First-principles data

At the r²SCAN level, a neutral Nb-on-Ta antisite in hexagonal Ta₂NbWS₈ in P6̄m2 (36-atom cell) shows a N(E) within ~0.4 eV of EF of 0.489 states/eV per atom.
According to r²SCAN, a neutral Sn-on-Ti antisite (site 2 of 2) in hexagonal Ti₄SnSiN₂ in P6̄m2 (32-atom cell) has a N(E) within ~0.4 eV of EF of 0.547 states/eV per atom.
According to rVV10, monoclinic HfTi₂VSe₈ in P2/m has a N(E) within ~0.4 eV of EF of 0.447 states/eV per atom, a spin polarisation in the vicinity of the Fermi level of 50.44 %, a shear modulus (VRH average) of 22.45 GPa, a Hill Young's modulus EH of 56.59 GPa, a max. atomic spin moment ms of 1.279 μ_B and a ν_VRH of 0.260.
According to HSE06, a neutral Ti-site vacancy in hexagonal Ti₂RuAl₃ in P6₃/mmc (36-atom cell) has a N(E) within ~0.4 eV of EF of 0.461 states/eV per atom.
According to N12, Si substituting for Ge in ZnGeAs2 in P-4m2 (1 in 8) has a N(E) within ~0.4 eV of EF of 0.082 states/eV per atom.
At the HSE06 level, Hg on the Au site (site 1 of 2) in monoclinic Mg₄Pd₅Au₄ in C2/m (12.5% Hg) shows a N(E) within ~0.4 eV of EF of 0.279 states/eV per atom.
According to HSE06, Ta on the Nb site in L10 NbIr (1 in 16) has a N(E) within ~0.4 eV of EF of 0.649 states/eV per atom.
At the r²SCAN level, Hg on the Al site (8-fold site) in tetragonal BaGa₄Al₃ in P4/mmm (1 in 12) shows a N(E) within ~0.4 eV of EF of 0.277 states/eV per atom.
According to r²SCAN, a neutral Ti-on-V antisite (site 2 of 2) in V2Ti2MoC5 in R3m (40-atom cell) (remark: doubtful: the cells may differ in a second way, such as a distortion that only some of them made, so their differences needn't come from the stated change) has a N(E) within ~0.4 eV of EF of 0.361 states/eV per atom.
At the r²SCAN level, Sr on the Ba site in tetragonal BaCuGe₃ in I4mm (1 in 5) shows a N(E) within ~0.4 eV of EF of 0.252 states/eV per atom.
At the BEEF-vdW level, a neutral Pd-site vacancy in hexagonal ZrPdSn in P6₃/mmc (36-atom cell) shows a N(E) within ~0.4 eV of EF of 0.645 states/eV per atom.
At the r²SCAN level, YCo2Zn in R3m shows a N(E) within ~0.4 eV of EF of 0.492 states/eV per atom, a spin polarisation in the vicinity of the Fermi level of 3.56 % and a max. atomic spin moment ms of 1.766 μ_B.
At the GGA-PBEsol level, rhombohedral La₃Cu₄Al₃In in R3m shows a N(E) within ~0.4 eV of EF of 0.495 states/eV per atom and a mixing energy relative to La₃Cu₄Al₄ and La₃Cu₄In₄ in the I4̄3m structure of 2.562 meV per atom.
At the LDA level, orthorhombic Mg₂La₄HgSn in Pmmm shows a N(E) within ~0.4 eV of EF of 1.040 states/eV per atom.
According to HSE06, WH in P-3m1 has a N(E) within ~0.4 eV of EF of 0.285 states/eV per atom.
According to HSE06, a neutral C-site vacancy in orthorhombic Sc₄CSe₃ in Cmmm (32-atom cell) has a N(E) within ~0.4 eV of EF of 0.314 states/eV per atom.
According to LDA, Sn on the Al site in cubic W₆IrAl in Pm3̄ (1 in 4) has a N(E) within ~0.4 eV of EF of 0.740 states/eV per atom.
According to HSE06, a neutral Pt-site vacancy in hexagonal TiPtAl in P6₃/mmc (36-atom cell) has a N(E) within ~0.4 eV of EF of 0.512 states/eV per atom.
At the BLYP level, cubic Ba₃MgO in Pm3̄m shows a N(E) within ~0.4 eV of EF of 0.893 states/eV per atom.
At the r²SCAN+D3(BJ) level, neutral interstitial Cu in monoclinic TaSn₃S₈ in P2/m (24-atom cell) shows a N(E) within ~0.4 eV of EF of 0.201 states/eV per atom.
According to r²SCAN+SOC, a neutral Pd-on-La antisite in LaPd7 in Fm-3m (32-atom cell) (remark: doubtful) has a N(E) within ~0.4 eV of EF of 1.220 states/eV per atom.
According to GGA-PBEsol, Cd substituting for Mn (next to 6 Co and 2 Mn) in Mn4Co3 in R-3 (1 in 16) (remark: doubtful) has a N(E) within ~0.4 eV of EF of 0.797 states/eV per atom, a spin polarisation in the vicinity of the Fermi level of 55.52 %, a net spin magnetic moment per cell of 47.02 μ_B and a max. atomic spin moment ms of 2.735 μ_B.
According to GGA-PBEsol, Re substituting for Au in Au in Im-3m (1 in 32) has a N(E) within ~0.4 eV of EF of 0.354 states/eV per atom, a spin polarisation in the vicinity of the Fermi level of 6.12 %, a net spin magnetic moment per cell of 2.06 μ_B and a max. atomic spin moment ms of 1.677 μ_B.
At the optB88-vdW level, orthorhombic ZrNb₂P in Cmcm shows a N(E) within ~0.4 eV of EF of 0.574 states/eV per atom.